We ran vdW-DF-C09 on neutral Pd on the Li site (Pd_Li) in tetragonal Li2PdH4 [I4/mmm, tetragonal] (28-atom cell, from the pure elements) (remark: doubtful: it includes the strain energy of another functional's geometry) and found that its formation energy E_f is 2.15 eV.
When a neutral missing Cu atom (V_Cu) in cubic Mg3CuO4 [Pm-3m, cubic] (32-atom cell, from the pure elements) is calculated with SevenNet-0 (machine-learned potential), the formation energy E_f is 0.59 eV.
We ran PET-OMat-S (machine-learned potential) on a neutral missing Hf atom (V_Hf) (site 1 of 2) in monoclinic Hf2ZrTiSi4 [Pm, monoclinic] (32-atom cell, from the pure elements) and found that its formation energy E_f is 3.44 eV.
We ran SevenNet-l3i5 (machine-learned potential) on a neutral missing Ge atom (V_Ge) (site 1 of 15) in trigonal ordered Sn0.0625Ge0.9375 [P3m1, trigonal] (48-atom cell, Sn-rich) and found that its formation energy E_f is 1.40 eV.
When a neutral missing Co atom (V_Co) in rhombohedral CoAg [R-3m, rhombohedral] (32-atom cell, Co-rich) is calculated with SevenNet-0 (machine-learned potential), the formation energy E_f is 0.24 eV.
When a neutral missing O atom (V_O) in monoclinic KReO4 [C2/c, monoclinic] (24-atom cell, from the pure elements) is calculated with DFT-LDA (remark: doubtful: it includes the strain energy of another functional's geometry), the formation energy E_f is 4.52 eV.
When a neutral missing Si atom (V_Si) in rhombohedral GeSiCSn [R3m, rhombohedral] (under -2% of biaxial strain in the (0001) plane (on the ordered crystal's own axes), 28-atom cell, from the pure elements) is calculated with optB88-vdW (remark: doubtful: it includes the strain energy of another functional's geometry), the formation energy E_f is 1.49 eV.
We ran GGA-PBE on a neutral native C interstitial (C_i) in trigonal Ge2SiC [P3m1, trigonal] (36-atom cell, from the pure elements) and found that its formation energy E_f is 2.51 eV.
When a neutral missing Zr atom (V_Zr) in cubic ZrP [Fm-3m, cubic] (32-atom cell, P-rich) is calculated with GGA-PBEsol (remark: doubtful), the formation energy E_f is 0.45 eV.
When a neutral Cu vacancy (6-fold site) in CaCu5-type LaCu5 [P6/mmm] (36-atom cell, La-rich) is calculated with GGA-PBEsol, the formation energy E_f is 0.77 eV.
We ran DFT-LDA on a neutral missing Mo atom (V_Mo) (site 2 of 2) in hexagonal MoAs [P6_3/mmc, hexagonal] (32-atom cell, Mo-rich) (remark: doubtful: it includes the strain energy of another functional's geometry) and found that its formation energy E_f is 0.56 eV.
We ran optB88-vdW on neutral As on the In site (As_In) in orthorhombic Pt10In2AsP [Pmmm, orthorhombic] (28-atom cell, from the pure elements) (remark: doubtful: it includes the strain energy of another functional's geometry) and found that its formation energy E_f is 1.81 eV.